Relaxed structures from a DFT study of N2H4 adsorbed on hydroxylated monoclinic HfO2(-111), with 2.3 terminal OH, 2.3 bridging OH and 2.3 H2O per nm²

They can include metastable forms and reference structures, such as a clean host or a free molecule. Learned potentials proposed many of the starting structures, and made any amorphous part.

A slab (H28Hf36N2O84), relaxed in r2SCAN+rVV10 with the first 54 atoms held:
150
Lattice="11.8704 0 0 -4.9449 11.0328 0 0 0 28" pbc="T T F"
H 5.781 0.335 5.001
H 0.175 4.016 5.002
H 6.436 7.677 5
H 2.74 1.61 5.149
H 3.403 8.965 5.148
O 3.085 2.509 5.249
H 2.27 3.106 5.204
H 9.008 5.277 5.155
O -2.521 6.178 5.25
H 8.532 6.772 5.204
O 3.746 9.864 5.249
H 2.93 10.46 5.204
O 6.57 0.337 5.549
O 0.965 4.016 5.55
O 7.226 7.679 5.548
H 7.351 2.435 5.778
H 1.745 6.111 5.779
H -3.86 9.795 5.774
O 7.866 3.129 6.224
O 2.26 6.805 6.224
O -3.345 10.486 6.223
O 10.631 0.476 6.784
O 5.026 4.154 6.785
O -0.58 7.831 6.784
O 4.208 0.469 6.934
O -1.397 4.146 6.936
O 4.867 7.824 6.936
Hf 9.511 2.274 7.338
Hf 3.906 5.952 7.338
Hf -1.699 9.63 7.337
Hf 3.778 2.548 7.42
Hf -1.828 6.225 7.42
Hf 4.438 9.903 7.42
O 8.237 0.675 7.487
O 2.632 4.353 7.487
O -2.974 8.031 7.483
Hf 6.253 0.118 7.598
O 1.75 1.951 7.561
Hf 0.649 3.796 7.598
O 8.016 5.628 7.565
Hf 6.913 7.473 7.598
O 2.41 9.307 7.561
Hf 0.501 0.396 7.899
Hf 6.766 4.074 7.9
Hf 1.161 7.751 7.899
O 5.815 2.093 8.199
O 0.21 5.771 8.199
O 6.476 9.449 8.198
O -0.583 2.231 8.48
O 5.682 5.909 8.48
O 0.077 9.586 8.479
O 8.479 3.11 8.806
O 2.873 6.789 8.806
O -2.731 10.466 8.805
O 3.737 2.853 9.46
O -1.859 6.529 9.459
O 4.397 10.201 9.459
O 6.618 0.163 9.836
O 1.017 3.842 9.841
O 7.279 7.518 9.843
O 0.204 0.291 10.02
O 6.468 3.973 10.025
O 0.866 7.647 10.023
Hf 5.462 1.996 10.357
Hf -0.138 5.67 10.358
Hf 6.12 9.349 10.357
O 4.202 0.412 10.591
Hf -0.266 2.294 10.615
O -1.398 4.09 10.595
Hf 6 5.974 10.646
O 4.866 7.769 10.612
Hf 0.394 9.648 10.614
O 9.648 1.684 10.812
Hf 8.508 3.486 10.808
O 4.039 5.361 10.822
Hf 2.909 7.163 10.813
O -1.562 9.033 10.821
Hf -2.7 10.839 10.803
Hf 8.388 0.111 11.035
Hf 2.788 3.778 11.044
Hf -2.816 7.448 11.036
O 1.767 1.801 11.39
O 8.049 5.482 11.385
O 2.431 9.163 11.391
O 7.228 1.945 11.568
O 1.633 5.62 11.581
O -3.981 9.292 11.575
O 4.504 2.911 11.94
O -1.091 6.571 11.948
O 5.174 10.288 11.936
O -0.244 2.659 12.631
O 0.414 10.022 12.623
O 6.027 6.304 12.655
O 8.842 3.535 12.941
O -2.378 10.894 12.929
O 3.245 7.243 12.966
O 8.034 0.022 13.174
O 2.408 3.667 13.197
O -3.158 7.357 13.179
Hf 1.485 1.692 13.511
Hf 7.747 5.375 13.512
Hf 2.135 9.07 13.508
Hf 7.593 1.977 13.82
Hf 2.018 5.661 13.798
O 0.886 7.506 13.805
Hf -3.618 9.318 13.779
O 0.238 0.134 13.864
O 5.618 1.404 13.932
O 6.506 3.813 13.879
O 6.258 8.772 13.918
Hf 4.475 3.222 13.969
O 0.044 5.089 14.005
Hf -1.122 6.899 13.973
Hf 5.127 10.596 13.958
Hf -1.269 3.504 14.1
Hf -0.62 10.86 14.094
Hf 4.985 7.198 14.176
O 4.054 5.241 14.397
O 9.642 1.625 14.497
O -1.582 8.986 14.483
O 3.208 1.609 14.627
O -2.362 5.3 14.624
O 3.86 9.049 14.622
O 0.365 2.596 15.214
O 6.791 6.363 15.168
O 1.028 9.992 15.208
H 7.297 7.122 15.519
H 1.543 10.692 15.643
H 0.896 3.243 15.696
O -3.946 9.02 15.844
O 7.283 1.787 15.876
O 1.872 5.81 15.883
H 5.922 2.717 16.245
O 5.03 3.171 16.18
H 0.427 6.522 16.233
O -0.425 7.047 16.16
H -0.14 7.973 16.188
H 6.664 9.987 16.17
O 5.834 10.566 16.169
H 11.105 0.439 16.274
H 8.093 1.785 16.394
H 2.582 5.392 16.381
H -3.135 9.033 16.362
H 5.101 4.079 16.518
H 3.466 7.216 16.504
N 4.487 7.236 16.485
H 4.787 8.143 16.844
H 5.939 6 16.931
N 4.981 6.129 17.26
H 5.001 6.378 18.244

A slab (H28Hf36N2O84), relaxed in r2SCAN+rVV10 with the first 54 atoms held:
150
Lattice="11.8704 0 0 -4.9449 11.0328 0 0 0 28" pbc="T T F"
H 5.781 0.335 5.001
H 0.175 4.016 5.002
H 6.436 7.677 5
H 2.74 1.61 5.149
H 3.403 8.965 5.148
O 3.085 2.509 5.249
H 2.27 3.106 5.204
H 9.008 5.277 5.155
O -2.521 6.178 5.25
H 8.532 6.772 5.204
O 3.746 9.864 5.249
H 2.93 10.46 5.204
O 6.57 0.337 5.549
O 0.965 4.016 5.55
O 7.226 7.679 5.548
H 7.351 2.435 5.778
H 1.745 6.111 5.779
H -3.86 9.795 5.774
O 7.866 3.129 6.224
O 2.26 6.805 6.224
O -3.345 10.486 6.223
O 10.631 0.476 6.784
O 5.026 4.154 6.785
O -0.58 7.831 6.784
O 4.208 0.469 6.934
O -1.397 4.146 6.936
O 4.867 7.824 6.936
Hf 9.511 2.274 7.338
Hf 3.906 5.952 7.338
Hf -1.699 9.63 7.337
Hf 3.778 2.548 7.42
Hf -1.828 6.225 7.42
Hf 4.438 9.903 7.42
O 8.237 0.675 7.487
O 2.632 4.353 7.487
O -2.974 8.031 7.483
Hf 6.253 0.118 7.598
O 1.75 1.951 7.561
Hf 0.649 3.796 7.598
O 8.016 5.628 7.565
Hf 6.913 7.473 7.598
O 2.41 9.307 7.561
Hf 0.501 0.396 7.899
Hf 6.766 4.074 7.9
Hf 1.161 7.751 7.899
O 5.815 2.093 8.199
O 0.21 5.771 8.199
O 6.476 9.449 8.198
O -0.583 2.231 8.48
O 5.682 5.909 8.48
O 0.077 9.586 8.479
O 8.479 3.11 8.806
O 2.873 6.789 8.806
O -2.731 10.466 8.805
O 3.742 2.85 9.458
O -1.866 6.519 9.457
O 4.397 10.208 9.461
O 6.621 0.161 9.84
O 1.012 3.842 9.844
O 7.277 7.518 9.835
O 0.203 0.294 10.024
O 6.469 3.968 10.022
O 0.866 7.646 10.021
Hf 5.466 1.994 10.36
Hf -0.142 5.668 10.358
Hf 6.119 9.354 10.357
O 4.209 0.411 10.6
Hf -0.266 2.296 10.647
O -1.399 4.091 10.619
Hf 5.998 5.969 10.611
O 4.862 7.77 10.597
Hf 0.396 9.648 10.617
O 9.645 1.682 10.82
Hf 8.513 3.479 10.816
O 4.04 5.36 10.816
Hf 2.904 7.163 10.808
O -1.563 9.037 10.805
Hf -2.7 10.842 10.803
Hf 8.39 0.103 11.045
Hf 2.79 3.774 11.037
Hf -2.818 7.461 11.026
O 1.782 1.805 11.38
O 8.034 5.48 11.386
O 2.431 9.159 11.398
O 7.237 1.94 11.577
O 1.624 5.616 11.582
O -3.981 9.298 11.564
O 4.51 2.907 11.939
O -1.086 6.609 11.936
O 5.168 10.28 11.944
O 6.01 6.333 12.62
O 0.414 9.994 12.634
O -0.244 2.62 12.662
O 3.223 7.222 12.94
O -2.367 10.883 12.931
O 8.846 3.553 12.974
O 2.44 3.677 13.186
O -3.175 7.367 13.156
O 3.081 11.027 13.201
Hf 1.486 1.687 13.505
Hf 7.731 5.387 13.497
Hf 2.144 9.052 13.524
Hf 7.608 1.975 13.82
O 6.486 3.831 13.813
Hf 1.984 5.638 13.793
Hf -3.618 9.315 13.788
O 0.248 0.12 13.878
O 5.63 1.406 13.939
O -0.009 5.089 13.932
O 0.898 7.49 13.876
O 6.266 8.76 13.897
Hf 4.473 3.221 13.974
Hf -1.138 6.916 13.954
Hf 5.129 10.576 13.973
Hf 4.986 7.178 14.094
Hf -0.609 10.857 14.098
Hf -1.283 3.511 14.186
O 9.652 1.586 14.464
O 4.017 5.309 14.487
O -1.576 8.975 14.492
O 3.237 1.612 14.62
O 9.456 5.37 14.618
O 3.879 8.976 14.645
O 0.507 2.607 15.173
O 6.655 6.339 15.197
O 1.036 9.982 15.211
H 1.038 3.311 15.584
H 7.164 7.08 15.583
H 1.56 10.642 15.689
O -3.948 8.963 15.836
O 7.289 1.95 15.87
O 1.649 5.37 15.865
H 6.01 2.723 16.142
O 5.14 3.286 16.134
H 11.239 0.399 16.184
H 5.437 4.202 16.231
H 0.407 6.346 16.169
O -0.443 6.901 16.173
H 6.629 9.918 16.189
O 5.859 10.569 16.163
H -0.142 7.815 16.28
H 7.988 2.307 16.437
H 2.457 5.395 16.387
H -3.142 8.971 16.362
H 8.816 4.817 16.53
N -1.447 3.694 16.552
H -0.723 4.367 16.812
H -1.171 2.788 16.913
N 9.138 4.034 17.098
H 9.249 4.369 18.051
